{"formula": "amorphous InGaZnO4 of low density (4.75 g/cm³)", "case": "O atom (neighbours Zn at 1.85 Å (which has 3 O), Zn at 1.93 Å (4 O), In at 2.04 Å (4 O); 2.91 Å from the defect) at an O vacancy (charge 0; the missing O was bonded to 1 In and 1 Ga; nearest metals In at 1.6 Å, Ga at 1.6 Å, In at 3.2 Å, Zn at 3.6 Å and Ga at 3.8 Å), 1 eV broadening, energy scale calibrated to ZnO's measured peak", "xc": "r²SCAN with half a core hole", "remark": "such values missed their lab check; a learned potential made the glass", "O K-edge absorption onset at a cross section of 0.25 Mb [eV]": 531.82, "spectral centroid Ec of the oxygen K-edge absorption in the range 528 to 548 eV [eV]": 538.59, "oxygen K-edge absorption peak energy (1st of 3 peaks) [eV]": 534.4, "O K-edge absorption peak energy (2nd of 3 peaks) [eV]": 537.2, "O K-edge absorption peak energy (3rd of 3 peaks) [eV]": 543.5}
{"formula": "Ga-Zn-O in the amorphous phase (Ga:Zn at. ratio 2:1)", "case": "O atom (of a hydroxyl; neighbours Ga at 1.84 Å (which has 4 O), Ga at 1.93 Å (5 O); H at 1.008 Å; 1.01 Å from the defect) at interstitial H (charge +1; as a hydroxyl; nearest metals Ga at 2.3 Å, Ga at 2.5 Å, Ga at 2.5 Å, Ga at 2.7 Å and Zn at 2.8 Å), 1 eV line broadening, absolute energy scale set by the measured peak of ZnO", "xc": "r²SCAN with half a core hole", "remark": "such values missed their lab check; a learned potential made the glass; includes a lasting rearrangement of the glass", "O K-edge absorption onset at a cross section of 0.25 Mb [eV]": 534.24, "spectral centroid Ec of the oxygen K-edge absorption in the range 528 to 548 eV [eV]": 541.03, "oxygen K-edge absorption peak energy (1st of 2 peaks) [eV]": 538.7, "O K-edge absorption peak energy (2nd of 2 peaks) [eV]": 541.4}